DFT results

At the PBEsol level, HgAlBSnO6 [R3] shows a CBM effective mass of 0.31 m0. According to evGW0@r2SCAN, Ca5Bi2O2 [P4/mmm] (+2.4% biaxial strain in the (001) plane) has a calculated direct band gap of 2.365 eV and a median of the energy distribution of optical transitions of 5.308 eV. According to GFN1-xTB (tight binding), Rh7Au [#225] (remark: without LO-TO splitting) has a top zone-centre optical mode of 210 1/cm. According to HSE06, ZrTiN2 [C2] (-1.5% biaxial strain in the (010) plane) has a density of states within about 0.4 eV of the Fermi energy of 0.318 states/eV per atom.